When RbAlO₂ (rubidium aluminate) (I4̄2d) is calculated with rMS-RPBEl (remark: doubtful: it includes the strain energy of another functional's geometry), the heat of formation is -2.41 eV atom⁻¹. When Ti2GeN (R-3m) is calculated with vdW-DF2 (remark: doubtful: it includes the strain energy of another functional's geometry), the heat of formation is -0.95 eV atom⁻¹. We ran r2SCAN+D3(BJ) on HfCu₂SSe₂ (C2/m) (remark: doubtful: it includes the strain energy of another functional's geometry) and found that its heat of formation is -0.91 eV atom⁻¹. We ran r2SCAN+D3(BJ) on Au₂SnF₈ (P1̄) and found that its heat of formation is -1.74 eV atom⁻¹. We ran DFT-r2SCAN on Al₂Pt₅Y (I4/mmm) and found that its heat of formation is -1.15 eV atom⁻¹. We ran r2SCAN+SOC on GaRuMg₂ (P6₃/mmc) (remark: doubtful: it includes the strain energy of another functional's geometry) and found that its heat of formation is -0.21 eV atom⁻¹. When a two-dimensional crystal of Sn₃Se₂S₄ (P1̄) (1L) is calculated with PET-OMat-S+D3(BJ) (machine-learned potential), the heat of formation is -0.41 eV atom⁻¹. We ran rVV10 on OsLi₂Cl₆ (R3̄) and found that its heat of formation is -1.26 eV atom⁻¹. When Ga₄Au₃ZnMg₂Sr₂ (Cm) is calculated with MACE-MPA-0 (machine-learned potential), the heat of formation is -0.53 eV atom⁻¹. When Bi3ScO6 (R-3) is calculated with AM05 (remark: doubtful: it includes the strain energy of another functional's geometry), the heat of formation is -1.74 eV atom⁻¹. When Cu₂CaSrAs₂ (P3̄m1) is calculated with SG4 (remark: doubtful: it includes the strain energy of another functional's geometry), the heat of formation is -0.78 eV atom⁻¹. We ran SevenNet-0 (machine-learned potential) on LaGd2Al3F18 (Immm) and found that its heat of formation is -3.79 eV atom⁻¹. When Ag₃Au₂ (C2/m) is calculated with r2SCAN+SOC (remark: doubtful: it includes the strain energy of another functional's geometry), the heat of formation is -0.07 eV atom⁻¹. We ran DFT-PBEsol on NbMg₂N₃ (C2/c) and found that its heat of formation is -1.16 eV atom⁻¹. When FePbO3 (R-3) is calculated with DFT-r2SCAN (remark: doubtful: it includes the strain energy of another functional's geometry), the heat of formation is -1.32 eV atom⁻¹. When Cu₂Y₃Mg₄ (C2/m) is calculated with PET-OMAD-S (machine-learned potential), the heat of formation is -0.07 eV atom⁻¹. We ran WC on MgSc2Pd4Sn (R-3m) (remark: doubtful: it includes the strain energy of another functional's geometry) and found that its heat of formation is -0.89 eV atom⁻¹. When AuPd₄Sc (Cmmm) is calculated with DFT-PBEsol, the heat of formation is -0.61 eV atom⁻¹. We ran DFT-HSE06 on ordered SrTe₁.₅Se₁.₅ (Cm) and found that its heat of formation is -1.02 eV atom⁻¹. We ran DFT-r2SCAN on FeIr2Rh (I4/mmm) and found that its heat of formation is -0.09 eV atom⁻¹. When ZnRh₂Y₂ (C2/c) is calculated with optB88-vdW (remark: doubtful: it includes the strain energy of another functional's geometry), the heat of formation is -0.82 eV atom⁻¹. We ran DFT-HSE06 on B5P2AsSb2 (Imm2) (remark: doubtful: it includes the strain energy of another functional's geometry) and found that its heat of formation is 0.02 eV atom⁻¹. When In₅Zn₂ZrHf₃ (Pm) is calculated with PET-OMat-S (machine-learned potential), the heat of formation is -0.20 eV atom⁻¹. We ran MACE-MPA-0+D3(BJ) (machine-learned potential) on Al₃YO₆ (C2/c) and found that its heat of formation is -3.38 eV atom⁻¹.